First-principles data

In the lab, Sc2O3 (cubic, Ia-3) shows a formation enthalpy of -3.9556 eV/atom (298 K). MACE-MPA-0 (machine-learned potential) predicts that Sc2O3 in R-3c has a formation energy per atom of -3.67 eV/atom.